DFT results

1. C3 Hf4 S1 in P6$_3$/mmc, #194: r2SCAN lightness in the CIE L*a*b* color space 71, redness (a*) 10, CIE 1976 b* coordinate 14, CIELAB chroma C* 17
2. Er4 Ge6 Rh7 in Im$\bar{3}$m, #229: r2SCAN lightness in the CIE L*a*b* color space 80, redness (a*) -3, CIE 1976 b* coordinate 9, CIELAB chroma C* 10
3. Ge3 Rh1 V12 in Pmmm, #47: r2SCAN lightness in the CIE L*a*b* color space 83, redness (a*) 0.00, CIE 1976 b* coordinate 4, CIELAB chroma C* 4
4. Zr5Nb2 in I4/mmm: r2SCAN lightness in the CIE L*a*b* color space 78, redness (a*) 4, CIE 1976 b* coordinate 1, CIELAB chroma C* 4
5. Al2 In1 Pd8 in C2/m, #12: r2SCAN lightness in the CIE L*a*b* color space 81, redness (a*) 0.00, CIE 1976 b* coordinate 5, CIELAB chroma C* 5
6. B3 C4 Lu4 in P$\bar{1}$, #2: r2SCAN lightness in the CIE L*a*b* color space 63, redness (a*) 0.00, CIE 1976 b* coordinate 2, CIELAB chroma C* 2
7. Au2 Bi1 Mg1 in P4/mmm, #123: r2SCAN lightness in the CIE L*a*b* color space 85, redness (a*) 3, CIE 1976 b* coordinate 1, CIELAB chroma C* 3
8. L12 ZrPt$_3$ in Pm$\bar{3}$m, #221: r2SCAN lightness in the CIE L*a*b* color space 80, redness (a*) 3, CIE 1976 b* coordinate -3, CIELAB chroma C* 4
9. Mn1 P2 Sc6 in P$\bar{6}$2m, #189: r2SCAN lightness in the CIE L*a*b* color space 71, redness (a*) 3, CIE 1976 b* coordinate 10, CIELAB chroma C* 10
10. Sc3Pd2 in P4/mbm: r2SCAN lightness in the CIE L*a*b* color space 77, redness (a*) 1, CIE 1976 b* coordinate 16, CIELAB chroma C* 16
11. Ca1 Cs2 P2 Yb1 in P$\bar{4}$m2, #115: r²SCAN+rVV10 lightness in the CIE L*a*b* color space 54, redness (a*) -1, CIE 1976 b* coordinate -9, CIELAB chroma C* 9
12. As1 Ge3 La2 Pd4 in P4mm, #99: r2SCAN lightness in the CIE L*a*b* color space 73, redness (a*) -3, CIE 1976 b* coordinate 6, CIELAB chroma C* 7
13. Y4AgAl12 in Im-3m: r2SCAN lightness in the CIE L*a*b* color space 81, redness (a*) 3, CIE 1976 b* coordinate -4, CIELAB chroma C* 5
14. Ir2 La1 Ni1 in R$\bar{3}$m, #166: r2SCAN lightness in the CIE L*a*b* color space 84, redness (a*) 1, CIE 1976 b* coordinate 5, CIELAB chroma C* 5
15. Au2 Mg1 Zn4 in R$\bar{3}$m, #166: r2SCAN lightness in the CIE L*a*b* color space 84, redness (a*) 13, CIE 1976 b* coordinate 4, CIELAB chroma C* 13
16. Au8 In2 Sb1 in C2/m, #12: r2SCAN lightness in the CIE L*a*b* color space 88, redness (a*) -1, CIE 1976 b* coordinate 3, CIELAB chroma C* 3
17. ZrCoNi4 in F-43m: r2SCAN lightness in the CIE L*a*b* color space 82, redness (a*) 3, CIE 1976 b* coordinate 9, CIELAB chroma C* 9
18. Ag1 Ca1 Cu2 In3 Y2 in Amm2, #38: r2SCAN lightness in the CIE L*a*b* color space 79, redness (a*) 1, CIE 1976 b* coordinate 5, CIELAB chroma C* 5
19. TiTaSi2Sb2 in P4mm: r2SCAN lightness in the CIE L*a*b* color space 77, redness (a*) -3, CIE 1976 b* coordinate -2, CIELAB chroma C* 4
20. Al3 Mg1 Y5 in P6$_3$/mcm, #193: r2SCAN lightness in the CIE L*a*b* color space 74, redness (a*) 1, CIE 1976 b* coordinate 2, CIELAB chroma C* 3
21. rutile TaO2 in P42/mnm: r2SCAN lightness in the CIE L*a*b* color space 67, redness (a*) 0.00, CIE 1976 b* coordinate 0.00, CIELAB chroma C* 1
22. PtGeSb in P21/c: r2SCAN lightness in the CIE L*a*b* color space 78, redness (a*) -1, CIE 1976 b* coordinate -4, CIELAB chroma C* 4
23. Ag1 S4 in C2/m, #12: r²SCAN+rVV10 lightness in the CIE L*a*b* color space 55, redness (a*) -6, CIE 1976 b* coordinate 4, CIELAB chroma C* 7
24. La4Pd12Cu in Im-3m: r2SCAN lightness in the CIE L*a*b* color space 75, redness (a*) -3, CIE 1976 b* coordinate -1, CIELAB chroma C* 3